| crystal | space group | system | method | remark | result |
|---|---|---|---|---|---|
| ZrOs2 | P6_3/mmc | at the r2SCAN equilibrium geometry | r²SCAN | - | Sharvin conductance per unit area through the (0001) plane 0.573 ×10¹⁵ S/m²; Sharvin conductance per unit area through the (10-10) plane 0.395 ×10¹⁵ S/m²; Sharvin conductance per unit area through the (11-20) plane 0.402 ×10¹⁵ S/m²; Sharvin conductance per unit area through the (10-11) plane 0.454 ×10¹⁵ S/m² |
| N2 on the Si-terminated (10-12) surface of TaSi2 | - | - | detailed balance with unit sticking on r²SCAN+rVV10//rev-vdW-DF2 | the same calculation in rev-vdW-DF2 missed its lab check on binding energies | log10 of the desorption rate constant in s⁻¹ at 200 °C 11.7; log10 of the desorption rate constant in s⁻¹ at 300 °C 12.3; log10 of the desorption rate constant in s⁻¹ at 400 °C 12.7 |
| clean Si(001) 2×1 | - | reaction Si3H8(g) → SiH(SiH3)2* + H* (dissociative adsorption) at neighbouring atoms of two dimers in one row (bare Si and bare Si), surface cell area 2.36 nm² | transition-state theory on rev-vdW-DF2//r²SCAN+rVV10 | r2SCAN+rVV10 missed its lab check on barriers; a barrierless path may exist; a state with two lone dangling bonds may have a lower, spin-polarized form | log rate (base 10, s⁻¹ per free site) with the gas at 1 Torr as the initial state, at 400 °C 3.0; log rate (base 10, s⁻¹ per free site) with the gas at 1 Torr as the initial state, at 600 °C 2.6; log rate (base 10, s⁻¹ per free site) with the gas at 1 Torr as the initial state, at 800 °C 2.3; log rate (base 10, s⁻¹ per free site) with the gas at 1 Torr as the initial state, at 1000 °C 2.2; log₁₀ of the first-order rate constant for reaction from the adsorbed state, in s⁻¹, at 400 °C 10.0; log₁₀ of the first-order rate constant for reaction from the adsorbed state, in s⁻¹, at 600 °C 10.6 |
| polar orthorhombic (Pca21) ZrO2 with Ce on 25% of the cation sites | - | cell and ions relaxed to zero stress, single Zr24Ce8O64 SQS cell, single-domain state, 1 along the long axis, 3 along P measured from the fluorite phase | r²SCAN | not checked against measurements; the polar phase is strongly distorted; functionals disagree widely | piezoelectric stress constant e33 -0.75 C m⁻² |
| reaction Ti(CH3)2Cp2* → Ti(CH3)Cp2* + CH3* on Si-terminated C49-TiSi2(021) (axes a < c < b) | - | - | rev-vdW-DF2 | this method missed its lab check; only an estimate, as no saddle converged | activation barrier relative to the adsorbed reactant 0.30 eV; apparent activation energy relative to the gas-phase reactant -0.96 eV |
| bare β-Si3N4(0001) | - | reaction GaMe3 → GaMe2* + Me* (dissociative adsorption), 1.50 nm² surface cell | r²SCAN+rVV10 | not checked against measurements | reaction energy ΔEr with respect to the isolated reactants -4.04 eV |
| AlAs | F-43m | Ge on Al's site at the intrinsic stacking fault on (111), charge +1 | r²SCAN | - | Bader charge on Ge at the site closest to the fault plane 0.56 e; distance between germanium and its closest atom, for Ge on the site nearest the fault plane 2.46 Å; Bader charge of Ge far from the fault 0.55 e; Ge nearest-neighbour distance far from the fault plane 2.461 Å |
| amorphous In-Ga oxide (In:Ga = 3:1) | - | O atom (neighbours Ga at 1.91 Å (which has 5 O), Ga at 1.93 Å (5 O), In at 2.13 Å (5 O); 3.03 Å from the defect) at an O vacancy (charge 0; the missing O was bonded to 1 In and 2 Ga; nearest metals Ga at 2.0 Å, In at 2.0 Å, Ga at 2.7 Å, Ga at 3.2 Å and In at 3.5 Å) | LAK ΔSCF on r²SCAN geometries | not checked against measurements; a learned potential made the glass | O 1s binding energy relative to the average for oxygen in the defect-free film 0.05 eV |